r2SCAN predicts that Pt2IrNi2 (I4mm) has an E_form of 0.0 eV per atom.

G0W0 with spin-orbit coupling gives InAgI2 (I4/mcm) a calculated VBM–CBM gap of 1.6 eV.